First-principles data

According to r2SCAN, from the Fermi surface, intermetallic Sr3Ag (Pnma) has an average plasma frequency ωp of 2.02 eV.
At the r2SCAN level, intermetallic CaSc2Pt3 (P4/mmm) shows a ΔHf of -1.22 eV per atom.
According to r2SCAN+rVV10, Zr4AsTe5 (P3m1) (remark: the magnetic order is undecided) has a magnetic moment of 0.00 μ_B/atom.
According to r2SCAN, intermetallic Ba3Sn2 (P4/mbm) (remark: the magnetic order is undecided) has a maximum atomic magnetic moment μ_max of 0.08 Bohr magnetons, a saturation magnetization of 0.02 T and an absolute value of the spin polarization at EF of 31 %.
According to r2SCAN, intermetallic La2RuAu (Amm2) has a shear modulus μ of 21 GPa and a modulus of elasticity of 58 GPa.
According to HSE06, Mn3PdS6 (manganese palladium sulfide) (C2/m) has a calculated Eg of 0.86 eV.
According to r2SCAN, intermetallic Fe3Ag (Pm-3m) has a magnetic moment of 2.16 μ_B/atom.
According to r2SCAN, the (21-31) facet of Pr6OsO12 (praseodymium osmium oxide) (R-3) has a surface energy of 0.83 J/m^2.